Computed values

InSeBr (indium selenobromide) in P63mc, No. 186 / r2SCAN+D4 / electron band mass: 0.52 m₀
CsK3S2 in I-42d / r²SCAN / electron band mass: 0.37 m₀
CaInI3 in R3m / r²SCAN (remark: doubtful) / electron band mass: 0.61 m₀
In3N7Sc4 in I4/mmm, No. 139 / mBEEF / electron band mass: 0.37 m₀